Computed values

DFT-PBEsol predicts that TaCuGe2 in P4/nmm has a D(E) averaged from about 0.4 eV below to about 0.4 eV above E_F of 0.263 states/eV per atom.